Within DFT-r2SCAN, ZnGa₅ [Cmmm] is found to have a D_calc of 6.67 g cm⁻³.
Sr2InRhO6 [Fm-3m] was studied in DFT-r2SCAN, where its ε″ (interband, 3 eV) equals 1.3 and its ε″ (interband, 5 eV) equals 3.8.
Co₇Al₃ [C2/m] was studied in DFT-r2SCAN, where its mean atoms-in-molecules (AIM) basin volume for Co equals 14.0 Å³ and its mean atoms-in-molecules (AIM) basin volume for Al equals 5.4 Å³.
Within DFT-r2SCAN, La₂PtGa₃ [Fmmm] is found to have a resistivity–mean free path product along the worst axis of 22.8 ×10⁻¹⁶ Ω m².
Within r²SCAN+rVV10, Cs₂Po [Fm3̄m] is found to have a splitting of the top two valence bands of 0.00 eV.
Within r²SCAN+rVV10 shifted to the HSE06 gap, GeSbSe [C2/m] is found to have a RI at 589 nm (along b) of 3.79, a principal refractive index at 589 nm (axis inclined 8° to c) of 4.24 and a refractive index at 589 nm nearly normal to the bc plane of 4.45.
Within DFT-r2SCAN, CrMnIrAl [F4̄3m] is found to have a computed band gap of 0.00 eV.
Within DFT-HSE06, Mg₂SnTa₂O₈ [C2/c] is found to have a computed direct band gap of 4.12 eV, a computed Eg^SOC of 3.91 eV and a computed lowest direct bandgap including spin-orbit interaction of 4.02 eV.
Na₂CaPaS₄ [P2/m] was studied in DFT-r2SCAN, where its principal EFG component Vzz at the Ca site equals 1.04 ×10²¹ V/m², its asymmetry parameter η of the Ca EFG tensor equals 0.07, its Ca quadrupolar coupling magnitude equals 1.03 MHz and its highest NQR transition frequency for Ca equals 0.221 MHz.
LuPd2Sn [Fm-3m] was studied in DFT-r2SCAN, where its density of electronic states at εF equals 0.40 per eV per atom.
Ag2TiTe3 [C2/m] was studied in r²SCAN+rVV10, where its 46 component of the elastic stiffness tensor in Voigt notation equals 1.0 GPa.
Within DFT-r2SCAN, CsLiMoO₄ [P6₃] is found to have a principal EFG component Vzz at the Cs site of -3.52 ×10²¹ V/m², an asymmetry parameter η of the Cs EFG tensor of 0.00, a Cs quadrupolar coupling magnitude of 0.292 MHz, a highest NQR transition frequency for Cs of 0.063 MHz, a principal EFG component Vzz at the Li site of 0.018 ×10²¹ V/m² and an asymmetry parameter η of the Li EFG tensor of 0.00.
Within r²SCAN+rVV10, C₈H₂₄La₂O₂₀P₄ [P1̄] is found to have a 2p-projected electron count per C site in the occupied bands of 3.0, an occupied C 2p band centre relative to the VBM of -4.33 eV, a 3p-projected electron count per P site in the occupied bands of 1.3, an occupied P 3p band centre relative to the VBM of -5.55 eV, a 2p-projected electron count per O site in the occupied bands of 5.0 and an occupied O 2p band centre relative to the VBM of -3.54 eV.
CrMnIr₂ [P4/mmm] was studied in DFT-r2SCAN, where its magnitude of ms(Cr) with SOC equals 2.71 μ_B, its magnitude of ms(Mn) with SOC equals 3.31 μ_B and its net spin magnetic moment including spin–orbit interaction equals 0.45 μB per formula unit.
Within DFT-HSE06, CsLiPtBr₆ [P312] is found to have a computed direct band gap of 2.84 eV, a computed Eg^SOC of 2.69 eV and a computed lowest direct bandgap including spin-orbit interaction of 2.73 eV.
Pb(SeO₃)₂ [P2₁/c] was studied in r²SCAN shifted to the HSE06 gap, where its principal refractive index at 589 nm (axis inclined 4° to c) equals 2.01, its RI at 589 nm (along b) equals 2.12 and its refractive index at 589 nm nearly normal to the bc plane equals 2.15.